Simulation summary

Crystal & Space group & Method & Result \\
\hline
La$_3$YP$_4$ & Cmmm & r2SCAN+rVV10 & G-modulus 51.5 GPa; modulus of elasticity 127 GPa; Poisson ratio 0.24; calculated density 4.94 g/cm^3; bulk modulus 80.5 GPa; universal anisotropy 0.57 \\
Ag$_9$GaS$_6$ & P1 & HSE06 hybrid DFT & computed band gap 0.89 eV \\